First-principles data

HISS run on interstitial O near the interface of SiO2 on the polar faces of 4H-SiC, 0.7 Å into the amorphous SiO2 from interface 1, the Si face, (0001), of 4H-SiC against SiO2, bonded to 1 C + 1 Si at charge +2, bonded to 1 Si at charge -2 (remark: one site in one model; one charge is only metastable; the same calculation in HSE06 missed its lab check) finished: transition level above valence band of 4H-SiC (0/-1) = 4.26 eV, transition level above valence band of 4H-SiC (0/-2) = 4.04 eV, transition level above valence band of 4H-SiC (-1/-2) = 3.83 eV